First-principles data

formula	symmetry	functional	remark	enthalpy of formation [eV/atom]
ordered Rb₀.₅K₀.₅AsF₄	C2	r2SCAN+D3(BJ)	doubtful: it includes the strain energy of another functional's geometry	-2.6
Pt₂CuGa	Fm-3m	PET-MAD-S 1.6 (machine-learned potential)	-	-0.5
Ti5Mo3	Pmm2	hybrid DFT (HSE06)	-	0.0
Zn3SSe2	Immm	DFT (r2SCAN)	-	-0.6
CaGeAs₂	I-42d	hybrid DFT (HSE06)	-	-0.6
CsClF₆	R-3	DFT (PBEsol)	-	-1.3
NaGeAs	R3m	PET-OMat-S (machine-learned potential)	-	-0.3
TaNi₂	Fd-3m	DFT (PBEsol)	-	-0.3
BaCuSnGe2	I4mm	hybrid DFT (HSE06)	-	-0.3
AlSe	Fm-3m	PET-MAD-S 1.6 (machine-learned potential)	-	-0.5
Pb3S2BrCl	Cm	hybrid DFT (HSE06)	-	-0.8
Mg₆S₂Te₃Se	P1	DFT (PBEsol)	-	-1.1
SrGaAlS₄	P4/nbm	hybrid DFT (HSE06)	-	-1.5
ordered GaP₀.₂₅Sb₀.₇₅	Cmmm	DFT (PBEsol)	-	0.0
LaSn₂	Fd-3m	hybrid DFT (HSE06)	-	-0.5
YRhNiB₂C	I-4m2	hybrid DFT (HSE06)	doubtful: it includes the strain energy of another functional's geometry	-0.7